DFT results

Compound & Symmetry & Case & Functional & Remark & Result & experiment \\
\hline
VGeO4 & No. 109 & - & DFT (LDA) & - & highest spin moment of any atom 0.969 μB & - \\
VBr2 & No. 164 & - & r²SCAN+D3(BJ) & not the ground state & highest spin moment of any atom 2.719 μB & - \\
Ti3Cu2O8 & No. 12 & - & DFT-PBEsol & not the ground state & highest spin moment of any atom 0.593 μB & - \\
Cr2Ag2SiS6 (010) surface & No. 12 & 5.1 Å film & DFT-PBEsol & not the ground state & highest spin moment of any atom 2.811 μB & - \\
Cs2MnSnTe4 & Fddd & - & DFT-HSE06 & - & highest spin moment of any atom 4.537 μB & - \\
CrLaOSe2 (010) surface & No. 12 & 7.7 Å film & DFT-r2SCAN & - & highest spin moment of any atom 3.421 μB & - \\
melilite-type CuBa2Ge2O7 (100) surface & - & 12.7 Å film & DFT-r2SCAN & - & highest spin moment of any atom 0.682 μB & - \\
RuCs2Cl6 (110) surface & No. 225 & 10.7 Å film & DFT-PBEsol & - & highest spin moment of any atom 1.344 μB & - \\
HgMnCa4O6 & No. 12 & - & DFT (LDA) & - & highest spin moment of any atom 4.224 μB & - \\
fluorite-type PuH2 & - & Pu-site La, 1 in 8 & DFT-PBEsol & not the ground state & highest spin moment of any atom 4.359 μB & - \\
H2V2O5 & No. 12 & - & DFT-HSE06 & - & highest spin moment of any atom 0.836 μB & - \\
MnCd4S4Se (100) surface & No. 82 & 18.3 Å film & DFT-PBEsol & - & highest spin moment of any atom 4.135 μB & - \\
Cu2MnRb2Te4 (001) surface & No. 12 & 9.6 Å film & DFT-HSE06 & - & highest spin moment of any atom 4.341 μB & - \\
VCsP2S7 & No. 5 & - & DFT-PBEsol & - & highest spin moment of any atom 1.729 μB & - \\
WK3O3F3 & No. 146 & O-site Cl, 1 in 9 & r²SCAN+D3(BJ) & doubtful: the result may have an error that comes from the set-up or the analysis & highest spin moment of any atom 0.424 μB & - \\
YMoO3 & Pnma & (001) surface, 10.4 Å film & DFT-r2SCAN & not the ground state; doubtful: two programs disagree under PBEsol & highest spin moment of any atom 1.870 μB & - \\
Pd2US4 & No. 15 & - & DFT-r2SCAN & - & highest spin moment of any atom 1.964 μB & - \\
KNaSmTaO5 & P4/nmm & (100) surface, 8.5 Å film & DFT-PBEsol & - & highest spin moment of any atom 4.996 μB & - \\
Mo2VTiO6 & No. 146 & - & r²SCAN+rVV10 & doubtful & highest spin moment of any atom 1.699 μB & - \\
NiBa3Ge2O8 & No. 164 & - & vdW-DF-C09 & - & highest spin moment of any atom 1.573 μB & - \\
Cs3Li3Fe3AsS5 & P1 & middle pair & DFT-r2SCAN & - & highest spin moment of any atom 3.386 μB & - \\
WMoRb2Br12 & No. 166 & - & DFT-HSE06 & - & highest spin moment of any atom 0.973 μB & - \\
RhLi2K2O4 & No. 12 & - & SCAN & - & highest spin moment of any atom 0.598 μB & - \\
U3Sb4 & No. 220 & - & TM & - & highest spin moment of any atom 2.059 μB & ordered moment = 2.36 μB (Th3P4 type, for U, U5-6 sites, net moment along [001]) \\
PbCuF6 & No. 2 & - & r²SCAN+rVV10 & - & highest spin moment of any atom 0.807 μB & - \\
Ba2PoMnO6 & No. 225 & neutral vacant Po site, 40-atom cell & DFT-PBEsol & not the ground state & highest spin moment of any atom 2.449 μB & - \\
Ga2MnO4 (110) surface & No. 12 & 8.6 Å film & N12 & not the ground state & highest spin moment of any atom 4.410 μB & - \\
TaNiO4 (110) surface & No. 109 & 4.6 Å film & DFT-PBEsol & - & highest spin moment of any atom 0.727 μB & - \\
RbNiBr3 & P63/mmc & (10-10) surface, 18.8 Å film & r²SCAN+rVV10 & not the ground state & highest spin moment of any atom 1.543 μB & - \\
fergusonite TaGdO4 & No. 15 & - & PBEsol+SOC & - & highest spin moment of any atom 6.743 μB; maximum magnitude of the site-projected orbital moment 0.015 μB & - \\
CdFrCl3 & No. 221 & neutral vacant Fr site, 40-atom cell & DFT-PBEsol & - & highest spin moment of any atom 0.037 μB & - \\
MgCN2 & R-3m & Mo substituting for Mg, 1 in 13 & DFT-r2SCAN & doubtful & highest spin moment of any atom 1.445 μB & - \\